low-density a-InGaZnO4 (ρ = 5.24 g/cm³), O atom (bonded to 1 In, 1 Ga and 1 Zn; 3.00 Å from the defect) at interstitial H (charge +1; as a hydroxyl; nearest metals Zn at 2.4 Å, In at 2.6 Å, Zn at 2.6 Å, Zn at 2.8 Å and In at 2.9 Å) by HSE06 on r2SCAN geometries (remark: such values missed their lab check; a learned potential made the glass) -> ¹⁷O NMR quadrupolar coupling parameter C_Q 5.13 MHz